Simulation summary

When Ba2BiRhO6 [Fm-3m] is calculated with r²SCAN, the zz component of the Ba electric-field-gradient tensor in its principal axis system is 0.00 ×10²¹ V/m², the zz component of the Bi electric-field-gradient tensor in its principal axis system is 0.00 ×10²¹ V/m², the zz component of the Rh electric-field-gradient tensor in its principal axis system is 0.00 ×10²¹ V/m², the zz component of the O electric-field-gradient tensor in its principal axis system is 10.2 ×10²¹ V/m², the (Vxx − Vyy)/Vzz at the O site is 0.00 and the O quadrupolar coupling constant CQ (absolute value) is 6.33 MHz.
When RbGaH2AsO4F3 [C2/c] is calculated with r²SCAN, the zz component of the Rb electric-field-gradient tensor in its principal axis system is 5.15 ×10²¹ V/m², the (Vxx − Vyy)/Vzz at the Rb site is 0.73, the Rb quadrupolar coupling constant CQ (absolute value) is 16.6 MHz, the maximum rubidium nuclear quadrupole resonance (NQR) frequency is 9.01 MHz, the zz component of the Ga electric-field-gradient tensor in its principal axis system is 6.25 ×10²¹ V/m² and the (Vxx − Vyy)/Vzz at the Ga site is 0.28.